{"formula": "PbSi4Ge5", "sg": "No. 82", "case": "neutral interstitial O (O_{i}), 30 atoms/cell", "xc": "GGA-PBEsol", "maximum host-atom displacement [Å]": 0.472}
{"formula": "tetragonal LaC2", "case": "neutral interstitial O (O_{i}), 24 atoms/cell", "xc": "r²SCAN", "maximum host-atom displacement [Å]": 0.328}
{"formula": "wurtzite MgO", "sg": "P63mc", "case": "neutral Mg interstitial, 36-atom cell", "xc": "GGA-PBEsol", "maximum host-atom displacement [Å]": 0.788}
{"formula": "HfZrTiGeO8", "sg": "No. 82", "case": "neutral interstitial Li (Li_{i}), 24 atoms/cell", "xc": "GGA-PBEsol", "maximum host-atom displacement [Å]": 0.198}
{"formula": "La2I3Br3", "sg": "P3", "case": "neutral O interstitial, 24-atom cell", "xc": "GGA-PBEsol", "maximum host-atom displacement [Å]": 0.825}
{"formula": "CaLaCu4Ge4", "sg": "No. 12", "case": "neutral native La interstitial (La_{i}), 30 atoms/cell", "xc": "GGA-PBE", "maximum host-atom displacement [Å]": 4.249}
{"formula": "SnSi4C5", "sg": "P3m1", "case": "neutral F interstitial, 30-atom cell", "xc": "GGA-PBEsol", "maximum host-atom displacement [Å]": 0.135}
{"formula": "Si3Ge7", "sg": "R3m", "case": "neutral Si interstitial, 40-atom cell", "xc": "GGA-PBEsol", "maximum host-atom displacement [Å]": 1.533}